crystal & case & theory & remark & net charge on that O (Bader partitioning) [e] \\
\hline
O interstitial in low-density amorphous InGaZnO₄ (4.75 g/cm³) & Q = -1, O coordination: 3 × In at 2.13, 2.14, 2.25 Å & DFT-r2SCAN & a learned potential made the glass & -1.03 \\